First-principles data

crystal & space group & system & method & remark & result \\
\hline
WTe$_2$ (tungsten(IV) telluride) & - & S on the Te site in a sheet, 1 in every 24 substituted & GGA-PBEsol & doubtful & ionization potential 4.80 eV \\
InCu3O2 & Cmce & (110) surface, 4.6 Å film & SevenNet-l3i5 (machine-learned potential) & - & surface energy 0.41 J/m2 \\
Ag$_2$GaBO$_4$ & No. 82 & - & GGA-PBEsol & - & shear modulus (Hill average) 26.17 GPa; Young's modulus (Hill average) 74.32 GPa; elastic constant C11 205.7 GPa; elastic constant C12 137.7 GPa; elastic constant C13 136.2 GPa; elastic constant C33 167.4 GPa \\
WP2 & C2/m & neutral P-on-W antisite, 36-atom cell, P-rich & r²SCAN & - & formation energy 2.18 eV \\
AlBiS$_2$ (001) & No. 13 & 11.8 Å thick film & rev-vdW-DF2 & doubtful: it includes the strain energy of another functional's geometry & surface energy 0.50 J/m2 \\
WNiAl & Cmmm & - & GGA-PBEsol & - & formation energy -0.15 eV/atom \\
Sr$_2$Ir$_3$CuGa$_4$ & No. 115 & Ca on the Sr site, 25% Ca-doped & OFR2 & - & density of states within about 0.4 eV of the Fermi level 0.460 states/eV per atom \\
InGa$_4$P$_5$ & No. 119 & - & GGA-PBEsol & - & elastic constant C13 58.86 GPa; elastic constant C33 126.4 GPa; elastic constant C44 60.47 GPa; Poisson's ratio (Hill average) 0.254; Vickers hardness (empirical estimate) 7.189 GPa; longitudinal speed of sound in a polycrystal 5.774 km/s \\
Ba$_2$LaTaO$_6$ & No. 148 & Te on the Ta site, 1 in every 4 substituted & r²SCAN & - & calculated widest gap near the Fermi level 2.221 eV; calculated gap between filled and empty levels 0.000 eV \\
W2SO5 & P4mm & - & PET-OMAD-S (machine-learned potential) & - & volume 17.7 Å³/atom \\
Hg$_2$Zn$_2$STe$_3$ (010) & No. 8 & 4.3 Å thick film & r²SCAN & - & surface energy 0.15 J/m2 \\
MnTe2S6 & C2/m & sheet, 1 layer & r²SCAN+rVV10 & - & magnetic moment 0.33 μB/atom \\
ScInO & No. 166 & - & MACE-MPA-0 (machine-learned potential) & - & volume 18.6 Å³/atom \\
KReCl$_6$ & No. 225 & - & TM & - & density of states within about 0.4 eV of the Fermi level 0.512 states/eV per atom; spin polarisation near the Fermi level 99.54 %; largest spin moment on one atom 1.525 μB \\
NaHgPS$_4$ (100) & No. 82 & 6.3 Å thick film & LDA & doubtful: it includes the strain energy of another functional's geometry & surface energy 0.21 J/m2 \\
Ru$_5$Pt$_2$ (010) & No. 71 & 5.7 Å thick film & GGA-PBEsol & - & surface energy 3.11 J/m2 \\